Formula	Symmetry	Case	Functional	Remark	Result
MeNH2 adsorbed on hydroxylated monoclinic HfO2(-111), with 2.3 terminal OH and 2.3 bridging OH per nm²	-	non-dissociative adsorption, θ = 0.76 nm⁻²	RPBE-D3//r²SCAN+rVV10	not checked against measurements	adsorption energy (negative if bound) -1.39 eV
slab model of the orthorhombic Pca21 Hf$_{0.5}$Zr$_{0.5}$O$_{2}$ (001) surface (free-standing, 6 cation layers)	-	polar axis along [001], Hf and Zr ordered in alternate layers, 1×2 supercell, OH⁻ and H⁺ adsorbed on the positive and negative faces respectively, 2 of each per 53 Å²	r²SCAN+rVV10	not checked against measurements	surface stress along the 5.04 Å cell edge (tensile positive) 1.51 N/m; surface stress in the in-plane direction orthogonal to the 5.04 Å edge of the surface cell (positive values tensile) 1.01 N/m; magnitude of the surface shear stress along the 5.04 Å cell edge 0.64 N/m
amorphous Al$_{2}$O$_{3}$ film surface with an areal OH density of 7.2/nm²	-	H2 adsorbed on a full inhibitor layer of butylphosphonic acid (bound by BuPO3H2 + OH* → PC4H10O3* + H2O; 5.4 per nm²), simulation cell cross-section 1.11 nm²	transition-state theory on r²SCAN+rVV10	this method missed its lab check on layers' densities and losses; one patch of a glass that a learned potential made; the reference surface relaxed to a lower form; the slab has a lower form	decadic logarithm of the molecular desorption rate constant in s⁻¹ at 350 °C 13.0; decadic logarithm of the molecular desorption rate constant in s⁻¹ at 450 °C 12.9
tetragonal (P4mm) BaTiO$_{3}$(001) sandwiched between RuO$_{2}$-terminated SrRuO$_{3}$(001) electrodes under short-circuit conditions	-	17 cation planes thick, ending in BaO, cubic perovskite SrRuO3 strained to fit the film, abrupt single-domain model, planes counted from the interface that the polarization points away from	r²SCAN+rVV10	not checked against measurements	mean cation Bader charge q$_{Bader}$ in cation plane 13 1.56 e; mean cation Bader charge q$_{Bader}$ in cation plane 14 2.30 e; mean cation Bader charge q$_{Bader}$ in cation plane 15 1.56 e; mean cation Bader charge q$_{Bader}$ in cation plane 16 2.29 e; mean cation Bader charge q$_{Bader}$ in cation plane 17 1.56 e
reaction tmeda* → CH3N(CH2)CH2CH2N(CH3)CH3* + H* on Co/Si-terminated CoSi(100)	-	tmeda: tetramethylethylenediamine	harmonic transition-state theory on r²SCAN+rVV10//rev-vdW-DF2	the same calculation in rev-vdW-DF2 missed its lab check on barriers; the slab's lower magnetic state isn't used	log10 of the rate constant of the forward reaction in s⁻¹ at 200 °C 6.0; log10 of the rate constant of the forward reaction in s⁻¹ at 300 °C 7.2; log10 of the rate constant of the forward reaction in s⁻¹ at 400 °C 8.0; log10 of the backward rate constant in site⁻¹ s⁻¹ at 300 °C and unit coverages 8.6; log10 of the fraction of gas-phase collisions with the surface that lead to reaction at 300 °C 0.0
wurtzite GaN	#186	Mn substituting for Ga, charge +2, spin 1, about C3v symmetry, nucleus: Ga with 4 N at 1.94 to 1.96 Å, 5.53 Å from the atom with the most spin, mean of 3 alike	r²SCAN on HSE06 geometries	the isotropic part lacks core polarization; in a test radical the isotropic part was over 25% off the all-electron value	⁶⁹Ga isotropic hyperfine coupling 2.22 MHz; b(⁶⁹Ga) (axial hf term, A∥ = a + 2b) 0.14 MHz
an O vacancy in amorphous In-Ga oxide (In:Ga = 2:1)	-	mean over samples	HSE06 hybrid DFT	a learned potential made the glass; not checked against measurements; the RPA puts such levels lower in energy; some of its traps are shallow in r2SCAN, and may ionise in a larger cell	energy of the conduction band minimum relative to the (+2/0) transition level, between each charge state's most favourable site -0.51 eV
neutral N atom interacting with a neutral Bi atom in vacuum	-	lowest electronic state found, unrestricted calculation	scalar-relativistic r²SCAN	-	expectation value of the total spin-squared operator S² at r = 0.2 Å 2.01; expectation value of the total spin-squared operator S² at r = 0.25 Å 2.02; expectation value of the total spin-squared operator S² at r = 0.3 Å 2.01; expectation value of the total spin-squared operator S² at r = 0.35 Å 2.01; expectation value of the total spin-squared operator S² at r = 0.4 Å 2.01; expectation value of the total spin-squared operator S² at r = 0.45 Å 2.01